| Crystal | Space group | Theory | Density of states within about 0.2 eV of the Fermi level [states/eV per atom] | Drude plasma energy (mean over directions) [eV] | Resistivity times mean free path, ρλ (mean over directions) [10⁻¹⁶ Ω m²] |
|---|---|---|---|---|---|
| orthorhombic Sr2Pt2In | Immm | r2SCAN | 0.521 | 3.984 | 18.91 |